Calculated properties

We ran SevenNet-l3i5 (machine-learned potential) on MoIrNiZn [I4̄m2, tetragonal] and found that its E_form is -0.2 eV atom⁻¹.
We ran PBEsol+SOC on Li₂AgAuTiS₄ [I222, orthorhombic] (remark: doubtful: it includes the strain energy of another functional's geometry) and found that its E_form is -0.9 eV atom⁻¹.
In experiments on Zn3Ag (P63/mmc), the formation enthalpy is -21.8 kJ/mol (298 K). We ran PET-OMAD-S (machine-learned potential) on Zn₃Ag [Cmmm, orthorhombic] and found that its E_form is -0.1 eV atom⁻¹.
When LaNiAl [P4/nmm, tetragonal] is calculated with LDA (remark: doubtful: it includes the strain energy of another functional's geometry), the E_form is -0.4 eV atom⁻¹.
When Nb3Au [Pm-3n] is calculated with r2SCAN, the E_form is -0.1 eV atom⁻¹.
We ran HSE06 on IrCu₄Al₅ [P4/m, tetragonal] and found that its E_form is -0.4 eV atom⁻¹.
We ran mBEEF on SrGaAlTe₂S₂ [Pnc2, orthorhombic] and found that its E_form is -1.2 eV atom⁻¹.
We ran vdW-DF3-opt2 on YZrGe [P4/nmm] and found that its E_form is -0.8 eV atom⁻¹.
When MnPd₂ [Immm, orthorhombic] is calculated with TPSS (remark: not the ground state; doubtful: it includes the strain energy of another functional's geometry), the E_form is -0.2 eV atom⁻¹.
We ran PBEsol on CaBaTi₂O₆ [Amm2, orthorhombic] and found that its E_form is -3.2 eV atom⁻¹.
When Sc₂Zr₂Ag [I4/mmm, tetragonal] is calculated with TM (remark: doubtful: it includes the strain energy of another functional's geometry), the E_form is -0.1 eV atom⁻¹.
When Ca₂HfSe₄ [I4/mmm, tetragonal] is calculated with WC (remark: doubtful: it includes the strain energy of another functional's geometry), the E_form is -1.5 eV atom⁻¹.
When LuAu₂In [Fm3̄m, cubic] is calculated with TM, the E_form is -0.6 eV atom⁻¹.
We ran LDA on Cd2Hg2SeTe3 [Pmm2] and found that its E_form is -0.3 eV atom⁻¹.
When MgCd₂ZnSe₄ [Pm, monoclinic] is calculated with optB88-vdW, the E_form is -0.8 eV atom⁻¹.
When YTlPbI6 [P312] is calculated with r2SCAN+SOC, the E_form is -1.3 eV atom⁻¹.